First-principles data

At the r2SCAN meta-GGA level, an In atom (bonded to 5 O at 2.10 to 2.25 Å) in amorphous InGaZnO4 quenched at 3 K/ps (pristine structure from quench run 6) (remark: such values missed their lab check, which had only other elements; a learned potential made the glass) shows a ¹¹⁵In NQCC (C_Q) of -229 MHz and a quadrupolar asymmetry parameter η_Q of 0.77.
At the r²SCAN+rVV10 level, the reaction N-H* + SiH3(NEt2) → N-SiH3* + HNEt2 (first ligand exchange) on (0001) face of β-Si3N4 bearing 6.0 NH2 and 6.0 NH per 100 Å² (A_cell = 1.50 nm²) shows a position of the slab's highest filled level on the vacuum scale following the reaction and release of any volatile product of -4.54 eV, an energy of the slab's lowest unoccupied state relative to the vacuum level after reaction and removal of any gas-phase product of -0.64 eV and a μ_after − μ_before for the surface in this step (per cell, outward component, without any gaseous product) of -0.24 e Å.
According to PBE0-D3(BJ)/SMD//B3LYP-D4, the SiON wet-etch step in which H2F3⁻ cleaves the Si-O bond of the model cluster Si(NH2)3-OSiH3 in water (3 extra explicit H2O, [etchant] = 1 M, associative pathway) (remark: this method missed its lab check; probably overstates the barrier, as another protonated group would leave first) has a free energy of activation ΔG_act (25 °C, max. rise from reactants or any prior minimum, even off-path) of 83.8 kJ/mol and a per-bond log10 TST rate (rate in s⁻¹) for 1 M etchant at T = 25 °C of -1.9.
At the r2SCAN meta-GGA level, an O atom (bonded to 1 In, 1 Ga and 2 Zn; 3.32 Å from the defect) at interstitial H (charge -1; as H on metal; nearest metals In at 1.8 Å, Ga at 2.5 Å, Zn at 2.7 Å, In at 3.0 Å and Ga at 3.1 Å) in amorphous In-Ga-Zn oxide (In:Ga:Zn = 3:2:1) (remark: such values missed their lab check; a learned potential made the glass; usually not the lowest form at this charge) shows an electric quadrupole coupling constant C_Q of the O-17 nucleus of 2.94 MHz and a quadrupolar asymmetry parameter η_Q of 0.69.
At the binary-encounter-Bethe (BEB) theory on Hartree-Fock orbitals with an ωB97M-V threshold level, gaseous Sn(NHMe)(NEtMe) (name: (ethylmethylamido)(methylamido)tin) (remark: not checked against measurements) shows a total electron-impact ionization cross section at 8 eV of 0.0704 Å², a total electron-impact ionization cross section at 10 eV of 0.757 Å², a total electron-impact ionization cross section at 12 eV of 1.86 Å², a total electron-impact ionization cross section at 15 eV of 3.80 Å² and a total electron-impact ionization cross section at 20 eV of 8.07 Å².
At the r2SCAN meta-GGA level, an O atom (bonded to 1 In and 2 Ga; 3.26 Å from the defect) at an O vacancy (charge +2; the missing O was bonded to 2 In, 1 Ga and 1 Zn; nearest metals In at 2.0 Å, Zn at 2.0 Å, In at 2.4 Å, Ga at 2.6 Å and Ga at 3.6 Å) in amorphous In-Ga-Zn oxide (In:Ga:Zn = 2:3:1) (remark: not checked against measurements; a learned potential made the glass; without the cell's charged background, about 0.2 eV higher per unit of positive charge; with the core hole its sign may differ) shows an initial-state O 1s binding energy relative to the average for oxygen in the defect-free film of -0.06 eV and a ΔE_B(O 1s, initial state) with respect to the same site in the defect-free cell of -0.27 eV.
According to optB86b-vdW on r²SCAN geometries, vacancy-mediated migration of iron in cobalt disilicide (CoSi2) (Fm-3m) (substitutional on the Co site, paired with a Co vacancy, chemical potentials limited by the elemental phases or spontaneous vacancy formation, competing compounds neglected) (remark: the same calculation in r2SCAN missed its lab check; an upper bound; a lower path may be missing; diffusion in real samples may be far faster) has a Co-rich activation energy for diffusion via equilibrium vacancies of 4.31 eV and a Si-rich activation energy for diffusion via equilibrium vacancies of 2.97 eV.
According to HSE06 hybrid DFT, Ca migration by the interstitial mechanism in CuAu-I ordered InGaAs2 (P-4m2) (an ordered alloy, path: the lowest for long-range travel within one plane, charge +2) (remark: a rival form or path lies close; not checked against measurements) has an activation volume for migration (positive when the barrier increases with pressure) of 6.9 Å^3, a dE_m/dε for in-plane biaxial strain, (001) plane (ε > 0 in tension) of -35 meV/%, a minimum strain derivative of the migration barrier over orientations, for tensile strain under uniaxial stress along [100] of the tetragonal cell of -61 meV/% and a largest (most positive) strain coefficient of the migration barrier over all orientations, uniaxial tension along tetragonal [100] of 27 meV/%.
According to LAK on r²SCAN geometries, an In atom (bonded to 4 O; 3.63 Å from the defect) at an O vacancy (charge +2; the missing O was bonded to 1 In, 1 Ga and 2 Zn; nearest metals Zn at 2.6 Å, In at 2.6 Å, Ga at 2.7 Å, Zn at 2.8 Å and Ga at 3.2 Å) in amorphous In-Ga-Zn oxide (In:Ga:Zn = 1:1:4) (remark: such values missed their lab check, which had only other elements; a learned potential made the glass) has a ¹¹⁵In NQCC (C_Q) of 232 MHz.
At the r2SCAN meta-GGA level, a V_O–F complex near the SiO2/polar GaN interface (1.4 Å from the N-face GaN (000-1) interface (interface 2) into the amorphous SiO2) (remark: one site in one model; includes a wider rearrangement of the stack; not checked against measurements) shows a F binding energy E_b (free-atom reference, E_F at the GaN VBM, positive = bound) of 3.46 eV and an energy gain on capture of a neutral F atom from vacuum (Fermi level at the centre of the GaN gap, positive if exothermic) of 4.64 eV.
According to DFT (PBEsol), the (10-12) twin boundary in WC-type TaN with interstitial F (1 solute atom per 0.69 nm²) (remark: not checked against measurements) has a segregation energy at the most stable site, relative to an interstitial site in bulk TaN (negative = favourable) of -3.42 eV.
At the HSE06 hybrid DFT level, V_O near the a-La2O3/a-SiO2 interface (depth 1.8 Å in a-La2O3 from interface 1, site with 4 La bonds, Fermi level at the a-La2O3 valence-band maximum, referenced to O2 molecules) (remark: one site in one model; not checked against measurements) shows a formation energy of the defect with charge q = 0 of 6.39 eV.
At the PBEsol on r²SCAN geometries level, a Mn_i center in dimolybdenum carbide (Mo2C) (Pbcn) shows a Mn magnetic moment of 0 μ_B.
At the optB86b-vdW level, a 4-layer stack of BN in Ab Bc Ab Ba stacking (atomic planes listed from the bottom, A/B/C for anions and a/b/c for cations) (remark: not checked against measurements; this method probably binds layers somewhat too strongly) shows an interlayer binding energy E_b per interface of 25.29 meV Å⁻².
According to r2SCAN meta-GGA, Pd solute at a Σ17 [001](410) symmetric tilt GB in fcc Cu (solute on the Cu site 2.7 Å away from the interface plane, boundary area of 0.79 nm² per solute atom) (remark: this method missed its lab check) has a ΔE_seg (bulk Cu substitutional reference, negative = exothermic segregation) of 0.02 eV.
At the RPBE on r²SCAN+rVV10 geometries level, a shorted FeCAP made of (001)-oriented Pca21 HfO2 and (111)-oriented, titanium-terminated TiN electrodes (8 cation planes thick, rock-salt TiN strained to fit the film, abrupt single-domain model, polarization counted from cubic fluorite, with 1/2 O removed for each outermost cation at its top interface) (remark: not checked against measurements) shows an up-polarity energy with respect to down polarity of 0.01 J/m².